First-principles data

Task: estimate the MACE-MPA-0 (machine-learned potential) result for TiBiAl2O6 [R32, no. 155].
Answer: volume 10.4 Å³ per atom

Task: estimate the DFT-PBE result for AgAu3Cu2Sn2 [Pm].
Answer: energy of formation -0.02 eV per atom

Task: estimate the DFT-PBEsol result for Au2Ge [Fd-3m, no. 227].
Answer: volume 19.1 Å³ per atom

Q: What does DFT-PBEsol give for Ge3HfO8 [Immm]?
A: The mean electron mass is 0.27 electron masses.